Calculated properties

Task: estimate the GGA-PBEsol result for tetragonal B₂AsN (P4̄m2, #115).
Answer: polycrystalline shear modulus in the Voigt-Reuss-Hill approximation 174.6 GPa, aggregate Young's modulus Y (VRH) 408.3 GPa, mixing enthalpy with respect to F4̄3m BAs and F4̄3m BN 715.8 meV/atom, Poisson's ratio (Voigt–Reuss–Hill average) 0.170, polycrystalline longitudinal elastic wave velocity v_l 9.514 km/s and speed of sound (shear waves, polycrystal) 6.001 km/s

Q: What does GFN1-xTB (tight binding) give for monoclinic Al₄AsP₃ (Pm, #6)?
A: The polycrystalline shear modulus in the Voigt-Reuss-Hill approximation is 24.12 GPa, the aggregate Young's modulus Y (VRH) is 61.28 GPa, the highest Γ-point phonon frequency of the simulation cell is 409.5 cm^-1, the mixing enthalpy with respect to R3̄m AlP and R3̄m AlAs is -15.12 meV/atom, the Poisson's ratio (Voigt–Reuss–Hill average) is 0.270 and the empirically estimated Vickers hardness is 3.642 GPa.

Task: estimate the r²SCAN result for monoclinic Sc₃InAlGaN₆ (Cm, #8).
Answer: polycrystalline shear modulus in the Voigt-Reuss-Hill approximation 130.9 GPa, aggregate Young's modulus Y (VRH) 326.3 GPa, highest Γ-point phonon frequency of the simulation cell 699.6 cm^-1, mixing enthalpy with respect to Cm Sc₃InAl₂N₆ and Cm Sc₃InGa₂N₆ 1.656 meV/atom, Poisson's ratio (Voigt–Reuss–Hill average) 0.247 and polycrystalline longitudinal elastic wave velocity v_l 8.387 km/s

Task: estimate the GGA-PBEsol result for Y2Sc3N5 (C2/m) (remark: doubtful).
Answer: polycrystalline shear modulus in the Voigt-Reuss-Hill approximation 140.8 GPa, aggregate Young's modulus Y (VRH) 338.6 GPa and Poisson's ratio (Voigt–Reuss–Hill average) 0.202

Q: What does PET-OMAD-S+D3(BJ) (machine-learned potential) give for rhombohedral InGaSSe (R3m, #160)?
A: The polycrystalline shear modulus in the Voigt-Reuss-Hill approximation is 17.87 GPa, the aggregate Young's modulus Y (VRH) is 45.64 GPa, the single-crystal elastic constant C11 is 88.01 GPa, the single-crystal elastic constant C12 is 29.73 GPa, the single-crystal elastic constant C13 is 17.25 GPa and the single-crystal elastic constant C33 is 36.36 GPa.

Q: What does SevenNet-0 (machine-learned potential) give for NbSb3O10 (Cm)?
A: The polycrystalline shear modulus in the Voigt-Reuss-Hill approximation is 26.34 GPa, the aggregate Young's modulus Y (VRH) is 72.50 GPa, the highest Γ-point phonon frequency of the simulation cell is 800.6 cm^-1, the mixing enthalpy with respect to Cmcm Sb₂O₅ and Cmcm Nb₂O₅ is 11.67 meV/atom, the Poisson's ratio (Voigt–Reuss–Hill average) is 0.377 and the polycrystalline longitudinal elastic wave velocity v_l is 5.123 km/s.

Q: What does PET-MAD-S 1.6 (machine-learned potential) give for orthorhombic AlInGaPSb₂ (C222₁, #20)?
A: The polycrystalline shear modulus in the Voigt-Reuss-Hill approximation is 29.67 GPa, the aggregate Young's modulus Y (VRH) is 75.29 GPa, the highest Γ-point phonon frequency of the simulation cell is 371.7 cm^-1, the mixing enthalpy with respect to I4̄m2 In₂GaPSb₂ and I4̄m2 Al₂GaPSb₂ is -0.601 meV/atom, the Poisson's ratio (Voigt–Reuss–Hill average) is 0.269 and the empirically estimated Vickers hardness is 4.480 GPa.

Task: estimate the GFN1-xTB (tight binding) result for CuAu-ordered Ga₂AsP (P4̄m2, #115).
Answer: polycrystalline shear modulus in the Voigt-Reuss-Hill approximation 33.56 GPa, aggregate Young's modulus Y (VRH) 85.45 GPa, mixing enthalpy with respect to F4̄3m GaP and F4̄3m GaAs -20.53 meV/atom, Poisson's ratio (Voigt–Reuss–Hill average) 0.273, polycrystalline longitudinal elastic wave velocity v_l 4.946 km/s and speed of sound (shear waves, polycrystal) 2.764 km/s

Task: estimate the SevenNet-l3i5 (machine-learned potential) result for trigonal NbSiC₂ (P3m1, #156).
Answer: polycrystalline shear modulus in the Voigt-Reuss-Hill approximation 58.55 GPa, aggregate Young's modulus Y (VRH) 159.4 GPa, single-crystal elastic constant C11 291.3 GPa, single-crystal elastic constant C12 122.9 GPa, single-crystal elastic constant C13 154.3 GPa and single-crystal elastic constant C33 286.8 GPa

Task: estimate the PET-OMAD-S+D3(BJ) (machine-learned potential) result for tetragonal Ag₂AlGaTe₄ (I4̄, #82).
Answer: polycrystalline shear modulus in the Voigt-Reuss-Hill approximation 16.15 GPa, aggregate Young's modulus Y (VRH) 43.96 GPa, highest Γ-point phonon frequency of the simulation cell 313.2 cm^-1, mixing enthalpy with respect to I4̄2d AgAlTe₂ and I4̄2d AgGaTe₂ 0.840 meV/atom, Poisson's ratio (Voigt–Reuss–Hill average) 0.361 and polycrystalline longitudinal elastic wave velocity v_l 3.545 km/s

Task: estimate the SevenNet-0 (machine-learned potential) result for La2LuAlO6 (C2/m).
Answer: polycrystalline shear modulus in the Voigt-Reuss-Hill approximation 54.74 GPa, aggregate Young's modulus Y (VRH) 146.9 GPa, highest Γ-point phonon frequency of the simulation cell 679.7 cm^-1, Poisson's ratio (Voigt–Reuss–Hill average) 0.342, polycrystalline longitudinal elastic wave velocity v_l 5.559 km/s and speed of sound (shear waves, polycrystal) 2.723 km/s

Q: What does SevenNet-l3i5 (machine-learned potential) give for tetragonal SrMgScCd (P4mm, #99)?
A: The polycrystalline shear modulus in the Voigt-Reuss-Hill approximation is 14.22 GPa, the aggregate Young's modulus Y (VRH) is 37.54 GPa, the single-crystal elastic constant C11 is 42.95 GPa, the single-crystal elastic constant C12 is 31.54 GPa, the single-crystal elastic constant C13 is 28.15 GPa and the single-crystal elastic constant C33 is 50.40 GPa.

Task: estimate the GGA-PBEsol result for cubic AlIn₃N₄ (P4̄3m, #215).
Answer: polycrystalline shear modulus in the Voigt-Reuss-Hill approximation 64.73 GPa, aggregate Young's modulus Y (VRH) 170.1 GPa, mixing enthalpy with respect to F4̄3m InN and F4̄3m AlN 31.14 meV/atom, Poisson's ratio (Voigt–Reuss–Hill average) 0.314, empirically estimated Vickers hardness 9.774 GPa and polycrystalline longitudinal elastic wave velocity v_l 6.144 km/s

Q: What does MACE-MPA-0+D3(BJ) (machine-learned potential) give for ilmenite-type NaNbO3 (R-3)?
A: The polycrystalline shear modulus in the Voigt-Reuss-Hill approximation is 38.89 GPa, the aggregate Young's modulus Y (VRH) is 99.60 GPa, the single-crystal elastic constant C11 is 180.0 GPa, the single-crystal elastic constant C12 is 80.60 GPa, the single-crystal elastic constant C13 is 28.93 GPa and the single-crystal elastic constant C33 is 97.27 GPa.

Q: What does PET-OMat-S (machine-learned potential) give for hexagonal LuScOs₄ (P6₃mc, #186)?
A: The polycrystalline shear modulus in the Voigt-Reuss-Hill approximation is 60.72 GPa, the aggregate Young's modulus Y (VRH) is 167.1 GPa, the highest Γ-point phonon frequency of the simulation cell is 235.4 cm^-1, the mixing enthalpy with respect to P63/mmc LuOs₂ and P63/mmc ScOs₂ is -0.246 meV/atom, the Poisson's ratio (Voigt–Reuss–Hill average) is 0.376 and the polycrystalline longitudinal elastic wave velocity v_l is 4.404 km/s.

Task: estimate the SevenNet-0+D3(BJ) (machine-learned potential) result for monoclinic BaSeS (Cc, #9).
Answer: polycrystalline shear modulus in the Voigt-Reuss-Hill approximation 6.93 GPa and aggregate Young's modulus Y (VRH) 19.43 GPa

Q: What does MACE-MPA-0 (machine-learned potential) give for tetragonal HgCdTe₂ (I4̄2d, #122)?
A: The polycrystalline shear modulus in the Voigt-Reuss-Hill approximation is 13.14 GPa, the aggregate Young's modulus Y (VRH) is 35.04 GPa, the single-crystal elastic constant C11 is 45.05 GPa, the single-crystal elastic constant C12 is 29.91 GPa, the single-crystal elastic constant C13 is 29.97 GPa and the single-crystal elastic constant C33 is 44.86 GPa.

Task: estimate the GGA-PBEsol result for monoclinic TiGeSi₂O₈ (C2, #5).
Answer: polycrystalline shear modulus in the Voigt-Reuss-Hill approximation 22.94 GPa, aggregate Young's modulus Y (VRH) 36.66 GPa, highest Γ-point phonon frequency of the simulation cell 1103 cm^-1, Poisson's ratio (Voigt–Reuss–Hill average) -0.201, polycrystalline longitudinal elastic wave velocity v_l 3.925 km/s and speed of sound (shear waves, polycrystal) 2.999 km/s

Q: What does MACE-MPA-0 (machine-learned potential) give for Mg2ZnCd3O6 (Cm)?
A: The polycrystalline shear modulus in the Voigt-Reuss-Hill approximation is 28.49 GPa, the aggregate Young's modulus Y (VRH) is 77.91 GPa, the highest Γ-point phonon frequency of the simulation cell is 525.2 cm^-1 and the mixing enthalpy with respect to Cm MgZn₂O₃ and Cm MgCd₂O₃ is 9.166 meV/atom.

Task: estimate the MACE-MPA-0 (machine-learned potential) result for IrPtSi2 (P21/m).
Answer: polycrystalline shear modulus in the Voigt-Reuss-Hill approximation 91.20 GPa, aggregate Young's modulus Y (VRH) 238.7 GPa, Poisson's ratio (Voigt–Reuss–Hill average) 0.309, polycrystalline longitudinal elastic wave velocity v_l 5.162 km/s, speed of sound (shear waves, polycrystal) 2.714 km/s and Debye temperature derived from elastic moduli 367.5 K

Q: What does PET-OMat-S (machine-learned potential) give for Co2Ni3Cu2 (R3m)?
A: The polycrystalline shear modulus in the Voigt-Reuss-Hill approximation is 80.59 GPa, the aggregate Young's modulus Y (VRH) is 210.8 GPa, the single-crystal elastic constant C11 is 325.9 GPa, the single-crystal elastic constant C12 is 129.9 GPa, the single-crystal elastic constant C13 is 99.36 GPa and the single-crystal elastic constant C33 is 336.0 GPa.

Task: estimate the PET-OMat-S (machine-learned potential) result for monoclinic Mn₂Fe₂Co (C2/m, #12).
Answer: polycrystalline shear modulus in the Voigt-Reuss-Hill approximation 77.90 GPa, aggregate Young's modulus Y (VRH) 203.8 GPa, Poisson's ratio (Voigt–Reuss–Hill average) 0.308, polycrystalline longitudinal elastic wave velocity v_l 5.821 km/s, speed of sound (shear waves, polycrystal) 3.066 km/s and Debye temperature derived from elastic moduli 455.6 K

Task: estimate the PET-MAD-S 1.6 (machine-learned potential) result for triclinic SnSi₃SSe₇ (P1, #1).
Answer: polycrystalline shear modulus in the Voigt-Reuss-Hill approximation 15.14 GPa, aggregate Young's modulus Y (VRH) 37.35 GPa, highest Γ-point phonon frequency of the simulation cell 498.2 cm^-1, mixing enthalpy with respect to C2 Sn₄SSe₇ and C2 Si₄SSe₇ 0.391 meV/atom, Poisson's ratio (Voigt–Reuss–Hill average) 0.233 and polycrystalline longitudinal elastic wave velocity v_l 3.292 km/s

Task: estimate the MACE-MPA-0 (machine-learned potential) result for rhombohedral NaBiSn₂O₆ (R3, #146).
Answer: polycrystalline shear modulus in the Voigt-Reuss-Hill approximation 57.29 GPa, aggregate Young's modulus Y (VRH) 146.3 GPa, single-crystal elastic constant C11 206.3 GPa, single-crystal elastic constant C12 96.95 GPa, single-crystal elastic constant C13 60.77 GPa and single-crystal elastic constant C33 155.0 GPa

Task: estimate the SevenNet-l3i5+D3(BJ) (machine-learned potential) result for tetragonal BaSr₃F₄Cl₄ (I4mm, #107).
Answer: polycrystalline shear modulus in the Voigt-Reuss-Hill approximation 22.18 GPa, aggregate Young's modulus Y (VRH) 57.94 GPa, highest Γ-point phonon frequency of the simulation cell 326.0 cm^-1, mixing enthalpy with respect to P4/nmm BaFCl and P4/nmm SrFCl 10.88 meV/atom, Poisson's ratio (Voigt–Reuss–Hill average) 0.306 and polycrystalline longitudinal elastic wave velocity v_l 4.390 km/s

Task: estimate the GFN1-xTB (tight binding) result for orthorhombic GaAlAsP (I2₁2₁2₁, #24).
Answer: polycrystalline shear modulus in the Voigt-Reuss-Hill approximation 33.93 GPa, aggregate Young's modulus Y (VRH) 86.80 GPa, mixing enthalpy with respect to P4̄m2 GaAlAs₂ and P4̄m2 GaAlP₂ -26.94 meV/atom, Poisson's ratio (Voigt–Reuss–Hill average) 0.279, empirically estimated Vickers hardness 5.124 GPa and polycrystalline longitudinal elastic wave velocity v_l 5.405 km/s

Q: What does LDA give for tetragonal GaAlP₂ (P4̄m2, #115)?
A: The polycrystalline shear modulus in the Voigt-Reuss-Hill approximation is 52.51 GPa, the aggregate Young's modulus Y (VRH) is 131.7 GPa, the single-crystal elastic constant C11 is 169.4 GPa, the single-crystal elastic constant C12 is 34.19 GPa, the single-crystal elastic constant C13 is 64.99 GPa and the single-crystal elastic constant C33 is 137.4 GPa.

Q: What does PET-MAD-S 1.6 (machine-learned potential) give for rhombohedral Y₂ScInN₄ (R3m, #160)?
A: The polycrystalline shear modulus in the Voigt-Reuss-Hill approximation is 103.9 GPa, the aggregate Young's modulus Y (VRH) is 257.9 GPa, the single-crystal elastic constant C11 is 321.8 GPa, the single-crystal elastic constant C12 is 94.80 GPa, the single-crystal elastic constant C13 is 80.88 GPa and the single-crystal elastic constant C33 is 339.4 GPa.

Q: What does PET-OMat-S (machine-learned potential) give for rhombohedral thallium metavanadate (TlVO₃) (R3̄, #148)?
A: The polycrystalline shear modulus in the Voigt-Reuss-Hill approximation is 4.97 GPa, the aggregate Young's modulus Y (VRH) is 12.59 GPa, the single-crystal elastic constant C11 is 19.73 GPa, the single-crystal elastic constant C12 is -2.65 GPa, the single-crystal elastic constant C13 is 6.21 GPa and the single-crystal elastic constant C33 is 28.61 GPa.

Q: What does PET-MAD-S 1.6 (machine-learned potential) give for monoclinic SnGe₄Se₂Te₃ (Cm, #8)?
A: The polycrystalline shear modulus in the Voigt-Reuss-Hill approximation is 20.07 GPa, the aggregate Young's modulus Y (VRH) is 48.71 GPa, the Poisson's ratio (Voigt–Reuss–Hill average) is 0.214, the polycrystalline longitudinal elastic wave velocity v_l is 3.093 km/s, the speed of sound (shear waves, polycrystal) is 1.866 km/s and the Debye temperature derived from elastic moduli is 203.8 K.

Task: estimate the Stillinger-Weber (force field) result for monoclinic Cd₂SeS (Cm, #8).
Answer: polycrystalline shear modulus in the Voigt-Reuss-Hill approximation 36.07 GPa, aggregate Young's modulus Y (VRH) 89.42 GPa, mixing enthalpy with respect to P63mc CdSe and P63mc CdS 3.169 meV/atom, Poisson's ratio (Voigt–Reuss–Hill average) 0.239, polycrystalline longitudinal elastic wave velocity v_l 4.450 km/s and speed of sound (shear waves, polycrystal) 2.605 km/s

Task: estimate the GGA-PBEsol result for monoclinic GaAlS₃ (C2/m, #12).
Answer: polycrystalline shear modulus in the Voigt-Reuss-Hill approximation 42.24 GPa, aggregate Young's modulus Y (VRH) 107.5 GPa, Poisson's ratio (Voigt–Reuss–Hill average) 0.273, polycrystalline longitudinal elastic wave velocity v_l 6.276 km/s and speed of sound (shear waves, polycrystal) 3.507 km/s